Calculations on orthorhombic Cs2AgF4 in Cmce, orthorhombic with DFT (PBE) yield an Ag spin magnetic moment ms of 0.52 μ_B.